Simulation summary

Q: What does r2SCAN meta-GGA give for an O atom (bonded to 3 In; 3.78 Å from the defect) at an O vacancy holding two H (charge +2; as one H on metal and a hydroxyl; the missing O was bonded to 2 In and 1 Ga; nearest metals Ga at 1.8 Å, In at 2.4 Å, Zn at 2.9 Å, In at 3.0 Å and In at 3.7 Å) in amorphous phase of InGaZnO4 (270 K/ps quench) (remark: not checked against measurements; a learned potential made the glass; without the cell's charged background, about 0.2 eV higher per unit of positive charge; with the core hole its sign may differ)?
A: The initial-state chemical shift of the O 1s binding energy from its mean in the defect-free film is -0.63 eV and the initial-state O 1s core-level binding energy shift relative to the same atom in the defect-free structure is -0.06 eV.